According to hybrid DFT (HSE06), Sr₆Au₂N₃Cl (P3̄m1) has a calculated lowest direct bandgap of 1.29 eV.

According to r2SCAN+rVV10, In₂TeSe₂ (I4₁md) has a B_0 of 18 GPa.

According to DFT-PBE, MgGa₃ (Pm3̄m) has a modulus of elasticity in shear of 15 GPa and a Young modulus of 41 GPa.

According to r2SCAN+rVV10, LiSrCl₃ (P6₃/m) has a calculated lowest direct bandgap of 6.13 eV.